reaction Ti(CH3)2Cp2* → Ti(CH3)2(Cp)* + (Cp)* on Si-terminated C54-TiSi2(111) precovered with 2.8 (Cp) per nm², 1.82 nm² of surface per periodic cell
functional: harmonic transition-state theory on RPBE//rev-vdW-DF2
remark: may be too fast, as any rise to the separated fragments isn't counted
log10 of the probability of reaction per impinging gas molecule at 300 °C, provided the layer does not block it: -37.0

TaSi2 in No. 180, substrate-free layer, 1.09 nm thick, parallel to the (0001) plane, number of atomic layers N = 5
functional: PBEsol on rescaled r²SCAN geometries
remark: not checked against measurements
energy ΔE above the bulk crystalline phase (T = 0 K): 0.430 eV atom⁻¹
(E − E_bulk)/A at 0 K (A the nominal surface area): 2.62 J/m2

the gas-phase ion-pair formation e⁻ + TiCl3(O2CH) → TiCl3⁻ + O2CH⁺ (rearranged) + e⁻
functional: CCSD(T)//ωB97X-D3(BJ)
remark: not checked against measurements; some of this molecule's thresholds have a large triples correction
0 K thermochemical threshold energy: 9.79 eV

isolated slab with 6 metal-atom layers built from bulk ferroelectric Pca21 HfO2 in the (001) orientation, polar axis c, each 1 by 2 cell of 52 Å² takes up 2 OH⁻ on the positive face and as many H⁺ on the negative, and has 1 O vacancy plus mid-film doping with 1 Ba for Hf
functional: r²SCAN+rVV10
remark: not checked against measurements; the doped film is only metastable; includes a lasting rearrangement of the host
layer-resolved mean bond-vector change on doping, cation layer 1 from the positive polar surface: 0.06 Å
layer-resolved mean bond-vector change on doping, cation layer 2 from the positive polar surface: 0.08 Å
layer-resolved mean bond-vector change on doping, cation layer 3 from the positive polar surface: 0.29 Å
layer-resolved mean bond-vector change on doping, cation layer 4 from the positive polar surface: 0.51 Å
layer-resolved mean bond-vector change on doping, cation layer 5 from the positive polar surface: 0.43 Å
layer-resolved mean bond-vector change on doping, cation layer 6 from the positive polar surface: 0.30 Å

C in No. 227, O_C–Mg_C pair, charge q = 0, electron spin 1, symmetry ≈ Cs
functional: r²SCAN on HSE06 geometries
remark: such values missed their lab check; the ground state is unsure; not corrected for spin contamination
axial ZFS D_SS from the spin-spin interaction alone: -3163 MHz
magnitude of the zero-field splitting parameter E (spin-spin contribution only): 232 MHz

bilayer of GaSe-type Ga2SSe (Se-Ga-Ga-S from the bottom) on ZrS2 in AbC BccB stacking, site letters run upward, cations lowercase and anions uppercase, layers constrained to equal in-plane lattice constants
functional: rev-vdW-DF2
remark: not checked against measurements; sensitive to the choice of valence shells
energy relative to AbC AbbA stacking: 16.66 meV per unit cell
distance from the top atomic plane of the lower layer to the bottom atomic plane of the upper layer: 3.146 Å

wurtzite AlN in No. 186, Zr_Al–O_N pair, charge 0, spin 1, about Cs symmetry, nucleus: Al with 4 N at 1.84 to 1.90 Å, 3.26 Å from the atom with the most spin, mean of 2 alike
functional: HSE06 hybrid DFT
remark: the ground state is unsure; the sign means little, as η is near 1
²⁷Al nuclear quadrupole coupling constant (NQCC): -2.59 MHz
nuclear quadrupole coupling asymmetry η: 0.98

wurtzite GaN, Be_i–Al_Ga pair, charge +2, atom: Be with 3 N at 1.67 to 1.68 Å, 1 Al at 2.24 Å and 5 Ga at 2.26 to 2.59 Å, part of the defect
functional: r²SCAN ΔSCF
remark: such values missed their lab check, which had only other elements; functionals differ on Be's initial-state shifts
Be 1s BE shift due to initial-state effects, relative to the Be-on-Ga defect at q = -1: 2.72 eV
final-state screening term in ΔE_B(Be 1s) relative to Be_Ga(q = -1): -0.02 eV

amorphous indium gallium zinc oxide with an atomic ratio of In:Ga:Zn = 2:3:1, O atom (neighbours Ga at 1.89 Å (which has 4 O), In at 2.21 Å (4 O), In at 2.30 Å (6 O), In at 2.35 Å (4 O); 2.48 Å from the defect) at an O vacancy holding two H (charge 0; as two H on metals; the missing O was bonded to 1 In and 2 Ga; nearest metals Ga at 2.0 Å, In at 2.1 Å, Ga at 2.5 Å, In at 3.0 Å and Ga at 3.4 Å)
functional: LAK on r²SCAN geometries
remark: such values missed their lab check; a learned potential made the glass
nuclear quadrupole coupling constant C_Q of ¹⁷O: -1.82 MHz
asymmetry parameter of the nuclear quadrupole interaction: 0.76

hydroxylated α-cristobalite SiO2(101) (single silanols, 4.9 OH/nm²), Al atom (in C2H6AlO; bonded to O and C, and to 2 O of the surface) of the adsorbed product of the step O-AlMe2* + N2O → O-AlMe(OMe)* + N2 (earlier: AlMe3 monomer binds at O-H and loses Me as CH4), at a coverage of 0.61/nm²
functional: r²SCAN ΔSCF on r²SCAN+rVV10 geometries
remark: not checked against measurements; the product may have lower forms
E_B(Al 2p3/2) − E_B(Al 2p3/2, Al bonded to 3 C in gaseous AlMe3): 0.21 eV
initial-state effect on the Al 2p3/2 CLBE shift, referenced to Al bonded to 3 C in AlMe3 vapor: 0.77 eV
final-state relaxation contribution to the Al 2p3/2 XPS shift relative to Al bonded to 3 C in the gas-phase AlMe3 molecule: -0.56 eV

amorphous indium gallium zinc oxide with an atomic ratio of In:Ga:Zn = 2:1:2, In atom (bonded to 5 O; to 6 O without the defect; 2.35 Å from the defect) at an O vacancy (charge +2; the missing O was bonded to 3 In; nearest metals In at 2.3 Å, In at 2.4 Å, In at 2.5 Å, Zn at 3.2 Å and In at 3.4 Å)
functional: HSE06 on r²SCAN geometries
remark: such values missed their lab check, which had only other elements; a learned potential made the glass; includes a lasting rearrangement of the glass
¹¹⁵In quadrupole coupling C_Q (eQV_zz/h): 146 MHz

clean rutile SnO2(110), ordered monolayer of the phosphonic acid C12H24F3O3P (R-PO(OH)2 → RPO3H* + H*, R = 12,12,12-trifluorododecyl, H* on a surface anion), Γ = 2.33 molecules nm⁻², 1/cell
functional: rev-vdW-DF2
remark: this kind of calculation missed its lab check; sensitive to the slab's thickness; protons moved, so the layer isn't quite the equation's product
height of the monolayer's topmost atom above that of the uncoated surface, excluding hydrogen atoms: 9.4 Å

V_O–2F complex near the Al2O3/4H-SiC(0001) interface, 0.8 Å into a-Al2O3 from interface 1, Al2O3/4H-SiC(0001) (Si face)
functional: HSE06 hybrid DFT
remark: one site in one model; a lower structure may be missing; includes a wider rearrangement of the stack; not checked against measurements
binding energy (positive if bound) relative to 2 separate atoms of interstitial F 2.8 Å into the amorphous Al2O3 (Fermi level at the VBM of 4H-SiC): 2.77 eV

AB-type thermal ALD of Mo on Mo(111) (A = bis(ethylbenzene)molybdenum, B = NH3), doses: 10 Pa for 2 s then 100 Pa for 10 s, with 5 s purges, PhEt: ethylbenzene
functional: a mean-field microkinetic model on rev-vdW-DF2 (worse than guessing on published processes)
remark: this model missed its lab check; the precursor already loosens a ligand as it lands; the model has no sink for the precursor's carbon, so any that stays limits growth; saturation is unsure, as dense layers rebuild the surface; by-products leave only because the model's crowding weakens their binding; unlimited, CVD-like growth from an endless supply of gas, with solid MoC favoured; the precursor alone deposits more if its residues can form a compound; not yet steady
net Mo growth per cycle at 100 °C: 0.39 atoms/nm²

sinoite (Si2N2O), O_N–B_Si pair, charge +1, spin 1/2, about C1 symmetry, nucleus: N with 3 Si at 1.70 to 1.75 Å, 2.72 Å from the atom with the most spin
functional: r²SCAN on HSE06 geometries
remark: in a test radical the isotropic part was over 25% off the all-electron value
isotropic ¹⁴N hfcc: 6.30 MHz
dipolar hyperfine coupling T of ¹⁴N (A∥ = A_iso + 2T): 3.44 MHz

bulk GaN (P63mc) in which phosphorus occupies 6.25% of the nitrogen positions (impurity density 2.7×10²¹ cm⁻³), periodically doped with neutral impurities, r2SCAN cell parameters from before doping, excluding SOC
functional: r2SCAN meta-GGA
remark: not checked against measurements
M_rms·V_cell for dopant scattering of electrons (q = 0.61 Å⁻¹, states 1.21 eV from E_c): 35 eV Å³

Si2H6 on Cl-precovered Rh(211) (5.6 Cl/nm²), 1.07 nm² of surface per periodic cell
functional: rev-vdW-DF2
remark: an adsorbed state may be short-lived; only a state on top of the layer, and a chemisorbed one may have been missed; it may split as it lands
length of the longest Si-H bond within the adsorbed species: 1.50 Å
d(Si–Si) in the adsorbate: 2.35 Å

adsorbed F atom on suspended monolayer WSe2 (2H phase) under 2% biaxial compression
functional: dielectric-dependent range-separated hybrid r²SCAN
remark: such values missed their lab check
donor level (0/+) above E_v: 0.24 eV
donor ionization energy (0/+): 2.42 eV
charge-state transition energy E(+1/0) on the absolute vacuum scale: -5.46 eV
acceptor ionization energy (-/0): 0.94 eV
acceptor level (-/0) below E_c: 1.73 eV
charge-state transition energy E(0/-1) on the absolute vacuum scale: -4.76 eV

perovskite-type BaTiO3 in which strontium replaces 1 of the barium atoms and hafnium replaces 1 of the titanium atoms in 8 formula units, one special quasirandom structure, stress-free, space group R3m
functional: r²SCAN+rVV10
remark: not checked against measurements
normalised weight w_O at the valence band edge: 0.99
fraction of Ti character at the bottom of the conduction band: 0.87
fraction of O character at the bottom of the conduction band: 0.10

BiSbTe3 in No. 10, Sn_Sb, alloy with ordered site occupancies
functional: r²SCAN+rVV10 with HSE06 band edges + a hydrogenic model with r²SCAN's band mass
remark: an unsure finite-size correction; spin-orbit coupling matters here, and is left out; this method missed its lab check
acceptor ionization energy (-/0): 0.00 eV
acceptor level (-/0) below E_c: 0.60 eV

hydrogen interstitial (H_i) in a-In-Ga-Zn-O with In:Ga:Zn = 10:1:1, Δμ = 0 relative to ½H2, E_F = CBM, sample 7 with 177 atoms
functional: DD-PBE0
remark: a learned potential made the glass; not checked against measurements
formation energy at the most stable site in charge state +1: -1.28 eV

amorphous oxide of In and Ga in the atomic ratio 1:2, O atom (bonded to 1 In and 3 Ga; to 1 In and 2 Ga without the defect; 2.99 Å from the defect) at an O vacancy holding two H (charge 0; as two H on metals; the missing O was bonded to 3 Ga; nearest metals Ga at 1.9 Å, Ga at 2.3 Å, Ga at 2.4 Å, Ga at 2.9 Å and Ga at 3.0 Å)
functional: HSE06 on r²SCAN geometries
remark: such values missed their lab check; a learned potential made the glass
nuclear quadrupole coupling constant C_Q of ¹⁷O: 3.56 MHz

Si0.5Ge0.5(100) with OH at each dimer's Si site and H at its Ge site, arranged on alternate sides of the dimer row, band of the bend of GeH bonded to Ge and two Si (2 modes per cell) at the reacting site after the step O-H* + Hf(NMe2)4 → O-Hf(NMe2)3* + HNMe2, cell covering 1.2 square nanometres
functional: rev-vdW-DF2
remark: one random arrangement of the alloy; the product may have lower forms
intensity-weighted mean harmonic frequency: 538 cm^-1

amorphous indium gallium zinc oxide with an atomic ratio of In:Ga:Zn = 1:4:1, Ga atom (bonded to 4 O at 1.81 to 1.88 Å) (the lower in coupling of 2 such), quenched sample no. 4, free of defects
functional: r2SCAN meta-GGA
remark: such values missed their lab check; a learned potential made the glass
NQCC C_Q for Ga-71: 16.3 MHz
asymmetry parameter of the nuclear quadrupole interaction: 0.19